Computed values

The (110) face of yttrium molybdenum nitride (YMoN3) [C2/c, No. 15] was studied in r2SCAN (remark: perhaps lowered by a distortion), where its E_surf equals 1.3 J/m^2.